According to LDA on r²SCAN+rVV10 geometries, a free-standing rutile (P42/mnm) TiO2(110) slab with 6 cation layers (1 Y (on Ti) + 1 H (interstitial) per 38 Å² 2×1 cell, clean faces, dopants at the film centre) (remark: not checked against measurements) has a solution energy (taking up bixbyite Y2O3 and H2O and giving off rutile TiO2) of 0.370 eV per Y and an absolute value of the change in the vacuum potential jump on dopant incorporation of 0.42 eV.

According to one-shot HSE06 on r²SCAN+rVV10 orbitals and geometries, a slab model of the orthorhombic Pca21 Hf0.5Zr0.5O2 (100) surface (free-standing, 6 cation layers) (polar axis c, Hf and Zr in alternate planes, 1×2 cell, bare, doped with 1 Y for Hf and 1 interstitial H per 51 Å² cell, dopants in the second cation layer at the face with the lower vacuum level before doping) (remark: not checked against measurements; includes a move of the H to the surface) has an Y solution energy with bixbyite Y2O3 and H2O as sources and monoclinic HfO2 as sink of -0.810 eV per Y.

At the LDA on r²SCAN+rVV10 geometries level, a wurtzite AlN (10-10) slab model (space group P63mc, 6 cation layers, no substrate) (1 Y_Al in a bare 3×2 cell of 92 Å², dopants in the first cation layer) (remark: not checked against measurements) shows a solution energy (taking up rock-salt YN and giving off wurtzite AlN) of -0.136 eV per Y and a ΔE_vac(doped) − ΔE_vac(undoped) with ΔE_vac taken as dopant-side face minus far face of -0.82 eV.